Calculations on the gas-phase protolysis SiBr3I + HI → SiBr2I2 + HBr with transition-state theory with Eckart tunneling on CCSD(T)//ωB97X-D3(BJ) (remark: the same calculation in ωB97M-V missed its lab check on rates; its basis overbinds saddles with such heavy atoms, so the barrier is probably too low) yield a log10 of the high-pressure-limit rate constant (cm³ molecule⁻¹ s⁻¹) at 100 °C of -37.9, a log10 of the high-pressure-limit rate constant (cm³ molecule⁻¹ s⁻¹) at 200 °C of -32.7, a log10 of the high-pressure-limit rate constant (cm³ molecule⁻¹ s⁻¹) at 300 °C of -29.2 and a log10 of the high-pressure-limit rate constant (cm³ molecule⁻¹ s⁻¹) at 400 °C of -26.7. Calculations on Hf in the Mo Σ17 (530)[001] symmetric tilt GB (bcc) (most stable site, one solute atom per 0.87 nm²) with r²SCAN yield a d<sub>min</sub>(Hf-Mo) at the Hf solute of 2.75 angstrom, a Bader charge of solute Hf of 1.27 e and a Hf solute Voronoi volume of 18.7 Å³. Calculations on AlF<sub>3</sub> adsorbate on NiAl(100), Al-terminated with RPBE//rev-vdW-DF2 (remark: the same calculation in rev-vdW-DF2 missed its lab check on binding energies) yield a ΔG of adsorption at 200 °C and a pressure of 10 Pa, harmonic adsorbate model of -0.82 eV, a ΔG of adsorption at 300 °C and a pressure of 10 Pa, harmonic adsorbate model of -0.57 eV and a ΔG of adsorption at 400 °C and a pressure of 10 Pa, harmonic adsorbate model of -0.32 eV. With HSE06, we obtain for In on Hf's site near the interface of amorphous HfO2 on amorphous InGaZn4O7 (0.6 Å into the amorphous HfO2 from interface 2, at a site bonded to 7 O) (remark: one site in one model; a metastable level; not converged with the cell's size; this method missed its lab check) a trap energy E<sub>T</sub> − E<sub>V</sub> for the 0/-1 transition, with respect to the a-InGaZn<sub>4</sub>O<sub>7</sub> valence band of 0.99 eV, an E<sub>CBM</sub>(a-InGaZn<sub>4</sub>O<sub>7</sub>) − ε(0/-1) of 1.48 eV, a trap energy E<sub>T</sub> − E<sub>V</sub> for the 0/-1 transition, with respect to the a-HfO<sub>2</sub> valence band of 0.99 eV and an E<sub>CBM</sub>(a-HfO<sub>2</sub>) − ε(0/-1) of 4.56 eV. Calculations on an O atom (of a hydroxyl; neighbours Zn at 2.01 Å (which has 4 O), Zn at 2.03 Å (4 O), Zn at 2.07 Å (4 O); H at 0.968 Å; 0.97 Å from the defect) at interstitial H (charge +1; as a hydroxyl; nearest metals Zn at 2.3 Å, Zn at 2.5 Å, Zn at 2.5 Å, Zn at 2.6 Å and Zn at 2.7 Å) in a-GaZnO (Ga:Zn = 1:5) (1 eV broadening, energy scale calibrated to ZnO's measured peak) with r2SCAN with a full core hole (remark: not checked against measurements; a learned potential made the glass) yield a X-ray absorption cross-section σ at O K-edge peak 1 of 3 of 1.32 Mb, an O K-edge XAS peak cross-section (peak 2 of 3) of 1.18 Mb and an O K-edge XAS peak height (absolute cross section, 3rd of 3 peaks) of 0.94 Mb. With r2SCAN+rVV10, we obtain for SiH3(NMe2) adsorbed on Co(0001), with a full layer of H in fcc hollows (coverage 1.19 per nm², intact) a nearest nonbonded approach of adsorbate N to surface Co of 3.45 angstrom and a largest Si-N bond length change upon adsorption of 0.011 angstrom. With HSE06//r2SCAN+rVV10, we obtain for the reaction O(surface) + H2S(g) → S(surface) + H2O(g) on WO<sub>3</sub>(001) (monoclinic, initially bare) after O → S substitution at 0.9 nm⁻² (1.08 nm² cell) (remark: not checked against measurements) an average reaction energy from zero to this coverage of 0.13 eV. With PBEsol on r2SCAN+rVV10 geometries, we obtain for a t-ZrO<sub>2</sub> (001) slab in vacuum (P42/nmc, 6 cation layers) (indexed on a 3.6 × 3.6 × 5.2 Å cell, with 1 HCl taken up on each face per 26 Å² cell) (remark: not checked against measurements; the film left that phase as it relaxed, and what it became depends on the search; the bare film is only metastable) an E<sub>ads</sub> per HCl on the clean slab (negative if exothermic) of -1.797 eV. Calculations on an ordered monolayer of the thiol C4H10S (R-SH → RS* + ½ H2, R = butyl) on adsorbate-free ZrN(100) (3.18 molecules per nm², 1 per cell) with rev-vdW-DF2 (remark: this kind of calculation missed its lab check; such tilts were far too large) yield a polar angle of the tail axis measured from the substrate normal of 66 degrees. With r²SCAN, we obtain for the recoil ejection of HfF from the surface of fluorinated m-HfO<sub>2</sub>(-111) (18.3 F/nm²) (kick along the outward normal to the group HfF as a whole, which has 3 Hf-O and 4 Hf-F bonds to the surface and whose Hf lies 1.78 Å below the highest atom, 1.31 nm² cell at 0 K) a pre-kick mean Hf-O bond length to the surface of 2.10 angstrom, a pre-kick mean Hf-F bond length to the surface of 2.28 angstrom, a pre-kick Hf-F bond length in the group of 1.88 angstrom, a summed Bader atomic charges of the moiety before the momentum kick of 2.09 e, a Bader partial charge on the recoil hafnium atom before it is kicked of 2.73 e and a mean Bader charge on the bonded F neighbors before the kick of -0.74 e. Calculations on an isolated Ru atom on 2×1-reconstructed Si(100) with each dimer atom capped by one H with HSE06+D3(BJ)//r2SCAN+rVV10 (remark: the same calculation in r2SCAN+rVV10 missed its lab check on metal adatoms; the adatom is metastable, as it's lower once it enters or rearranges the surface; it lies within the top layers, so is no ordinary adatom; functionals disagree on its spin) yield an E<sub>ad</sub>, free-atom reference (negative for exothermic adsorption) of -4.167 eV. With LAK on r2SCAN geometries, we obtain for an O atom (neighbours Ga at 1.83 Å (which has 4 O), Zn at 1.92 Å (4 O), In at 2.12 Å (5 O); 2.49 Å from the defect) at an O vacancy with one H 2.4 Å away (charge -1; as H on metal; the missing O was bonded to 1 In, 1 Ga and 2 Zn; the metals nearest to the vacant site are In at 1.7 Å, In at 1.9 Å, Ga at 2.5 Å, In at 2.5 Å and In at 3.4 Å) in In-Ga-Zn oxide (amorphous, 3:2:1 metal atomic ratio) (remark: such values missed their lab check; a learned potential made the glass; it may ionize in a larger cell; metals trap two of the electrons, and in HSE06 such forms are almost never as stable as charge +1) an oxygen-17 quadrupolar coupling C_Q of 3.31 MHz and a η (EFG) of 0.78.